Computed values

* (110)-oriented NaNO3 surface (space group P2_1/m, monoclinic): r2SCAN+rVV10 surface energy per unit area 0.21 J m⁻²
* Zr6O11 (space group Pmm2), (100) surface: DFT (r2SCAN) surface energy per unit area 1.57 J m⁻²
* Mg3CTe (space group Pm-3m), (310) surface: r2SCAN+rVV10 surface energy per unit area 1.08 J m⁻²
* (10-11)-oriented Pd7CdBrF15 surface (space group R3, rhombohedral): DFT (r2SCAN) surface energy per unit area 0.54 J m⁻²
* (101)-oriented AlInCl4 surface (space group P2_12_12_1, orthorhombic): DFT (r2SCAN) surface energy per unit area 0.07 J m⁻²
* (112)-oriented Sn2Ca5 surface (space group Cccm, orthorhombic): DFT (r2SCAN) surface energy per unit area 0.63 J m⁻²
* KCu2Si2 (space group I4/mmm), (105) surface: DFT (r2SCAN) surface energy per unit area 0.49 J m⁻²
* (210)-oriented Be4Se3S surface (space group P-43m, cubic): DFT (r2SCAN) surface energy per unit area 1.05 J m⁻²
* (510)-oriented Be4ZnSe5 surface (space group Cmc2_1, orthorhombic): r2SCAN+rVV10 surface energy per unit area 0.61 J m⁻²
* BeHfN2 (space group P3m1), (01-12) surface: DFT (r2SCAN) surface energy per unit area 1.45 J m⁻²
* (210)-oriented barite-type BeSrF4 surface: DFT (r2SCAN) surface energy per unit area 0.44 J m⁻²
* (312)-oriented Al5GeP4 surface (space group I-4, tetragonal): DFT-PBEsol surface energy per unit area 0.84 J m⁻²
* (221)-oriented CsSiAsTe surface (space group P-43m, cubic): DFT (r2SCAN) surface energy per unit area 0.13 J m⁻²
* (100)-oriented ZrHf16Mg15N32 surface (space group P-4m2, tetragonal): DFT (r2SCAN) surface energy per unit area 1.40 J m⁻²
* BaGe (space group P212121), (102) surface: DFT (r2SCAN) surface energy per unit area 0.49 J m⁻²
* (111)-oriented BiCs3S3 surface (space group P2_13, cubic): DFT (r2SCAN) surface energy per unit area 0.22 J m⁻²
* (331)-oriented Ta2Sn2O7 surface (space group Fd-3m, cubic): r2SCAN+rVV10 (remark: perhaps lowered by a distortion) surface energy per unit area 0.72 J m⁻²
* (111)-oriented TiO5S surface (space group P4/n, tetragonal): r2SCAN+U+rVV10 surface energy per unit area 0.77 J m⁻²
* (11-23)-oriented ZnCd4S5 surface (space group R3m, rhombohedral): DFT (r2SCAN) surface energy per unit area 0.55 J m⁻²
* Cr2C (space group Pnnm), (100) surface: DFT (r2SCAN) surface energy per unit area 2.59 J m⁻²
* (001)-oriented Nb5Ge3B surface (space group I4/mcm, tetragonal): DFT (r2SCAN) surface energy per unit area 1.42 J m⁻²
* (032)-oriented PdNiW surface (space group Pmmn, orthorhombic), spin polarization neglected: DFT (r2SCAN) surface energy per unit area 2.53 J m⁻²
* (001)-oriented Ni4Ge3Si surface (space group P2_1/m, monoclinic), spin polarization neglected: DFT (r2SCAN) surface energy per unit area 1.53 J m⁻²
* lautite (CuAsS), (201) surface plane: DFT (r2SCAN) surface energy per unit area 0.46 J m⁻²
* (122)-oriented RhNi5Zr2 surface (space group Amm2, orthorhombic): DFT (r2SCAN) surface energy per unit area 2.33 J m⁻²
* (110)-oriented Bi12Ir4Li surface (space group Im-3, cubic): r2SCAN+rVV10 surface energy per unit area 0.80 J m⁻²
* (0001)-oriented Hf6C5Sb2 surface (space group R-3m, rhombohedral): r2SCAN+rVV10 surface energy per unit area 0.20 J m⁻²
* (111)-oriented AlRbO2 surface (space group Fd-3m, cubic): DFT (r2SCAN) surface energy per unit area 1.05 J m⁻²
* (102)-oriented HgMgAgTlS4 surface (space group I-4, tetragonal): DFT (r2SCAN) surface energy per unit area 0.41 J m⁻²
* Ti3Ir2AlO (space group Fd-3m), (110) surface: DFT-PBEsol surface energy per unit area 2.36 J m⁻²
* (112)-oriented AlNi2Nd2 surface (space group Immm, orthorhombic), spin polarization neglected: DFT (r2SCAN) surface energy per unit area 1.13 J m⁻²
* Ti5Fe2Ru8Sn2Si3 (space group C2/m), (22-3) surface, no spin: r2SCAN+rVV10 surface energy per unit area 2.77 J m⁻²